DFT results

crystal & space group & system & theory & surface energy [J/m2] \\
\hline
ZrIn3 & I4/mmm, no. 139 & (001) facet & r2SCAN+rVV10 & 1.4 \\
ThMg2Sn2 & P4/mmm, no. 123 & (101) facet & DFT (r2SCAN) & 0.8 \\